Calculated properties

* Ga6TeSe3S2 (space group Cm, #8), 2D form, layer number N = 1: PET-MAD-S 1.6+D3(BJ) (machine-learned potential) E_f -0.62 eV atom⁻¹
* Ti2TaNbB8 (space group Pmmm, #47): PBE (remark: doubtful: it includes the strain energy of another functional's geometry) E_f -0.90 eV atom⁻¹
* Cu3In2AlO6 (space group C2/m): RPBE (remark: doubtful: it includes the strain energy of another functional's geometry) E_f -1.22 eV atom⁻¹
* Bi2Ge2O7 (space group Fd-3m, #227): SevenNet-l3i5+D3(BJ) (machine-learned potential) E_f -1.54 eV atom⁻¹
* SnBiInTe4 (space group R3m): LDA E_f -0.26 eV atom⁻¹
* SnGeSi4O12 (space group C2, #5): PBEsol E_f -2.42 eV atom⁻¹
* Cd2Zn2TeSe3 (space group R3m, #160): PBE+D3(BJ) (remark: doubtful: it includes the strain energy of another functional's geometry) E_f -0.45 eV atom⁻¹
* PtAl4 (space group I4/m): PBE (remark: doubtful: it includes the strain energy of another functional's geometry) E_f -0.38 eV atom⁻¹
* WAsBr (space group P63mc, #186): r2SCAN+D3(BJ) E_f -0.10 eV atom⁻¹
* In3Al2GaZn3O12 (space group Cm, #8): PBEsol (remark: doubtful: it includes the strain energy of another functional's geometry) E_f -1.95 eV atom⁻¹
* NiAuIn2 (space group C2/m, #12): PET-OMat-S (machine-learned potential) E_f -0.15 eV atom⁻¹
* Li2O (space group Fm-3m): PBE E_f -1.87 eV atom⁻¹ [expt.: formation enthalpy -2.058 eV/atom (fluorite type, 298 K)]
* GaAlO3 (space group Cm, #8): r²SCAN E_f -2.68 eV atom⁻¹
* K5SrCaP3 (space group I-4m2, #119): PBEsol E_f -0.59 eV atom⁻¹
* Ge3Si2C (space group Imm2): PW91 (remark: doubtful: it includes the strain energy of another functional's geometry) E_f 0.24 eV atom⁻¹
* 1T-TaSe2, 2D form, layer number N = 1: PBE+D3(BJ) E_f -0.67 eV atom⁻¹
* NaLi7HfO6 (space group P1, #1): PBEsol E_f -2.21 eV atom⁻¹
* Cs2CaHgF6 (space group Fm-3m, #225): PW91 E_f -2.99 eV atom⁻¹
* InB2N3 (space group P63/mcm, #193): rev-vdW-DF2 E_f -0.57 eV atom⁻¹
* Ti2TaVGe4Si4 (space group C222, #21): MS2 (remark: doubtful: it includes the strain energy of another functional's geometry) E_f -0.37 eV atom⁻¹
* W2MoSi6 (space group Fmmm, #69): WC (remark: doubtful: it includes the strain energy of another functional's geometry) E_f -0.46 eV atom⁻¹
* HfZrMo2S8 (space group Pm): LDA (remark: doubtful: it includes the strain energy of another functional's geometry) E_f -1.21 eV atom⁻¹
* PtSe (space group P42/m, #84): PBEsol E_f -0.28 eV atom⁻¹
* Ga2TeSe (space group R3m), sheet, 1 layer: PBE (remark: doubtful: it includes the strain energy of another functional's geometry) E_f -0.45 eV atom⁻¹